First-principles data

EuGdAgTe3 in No. 11 / r²SCAN+rVV10 / density of states at the Fermi energy: 0.15 per eV per atom
Ag2CuS2 in Immm / r²SCAN / density of states at the Fermi energy: 0.35 per eV per atom
ZrAuGa in No. 187 / r²SCAN / density of states at the Fermi energy: 0.30 per eV per atom
Li2Mg2NiIrSn2 in No. 115 / r²SCAN / density of states at the Fermi energy: 0.36 per eV per atom